First-principles data

Crystal & Functional & Remark & log10(k$_1$/s⁻¹), forward step, T = 200 °C & log10(k$_1$/s⁻¹), forward step, T = 300 °C & log10(k$_1$/s⁻¹), forward step, T = 400 °C & log₁₀(k_−1/s⁻¹), reverse step, per site with θ = 1 for each reacting adsorbate, T = 300 °C \\
\hline
surface reaction CH$_3$C(O)CHC(CH$_2$)O_ads → CH$_3$C(O)CHCCH$_2$_ads + O_ads on IrAl(110), Al/Ir termination & harmonic transition-state theory on optB88-vdW//rev-vdW-DF2 & the same calculation in rev-vdW-DF2 missed its lab check on barriers & 3.4 & 5.1 & 6.3 & 3.3 \\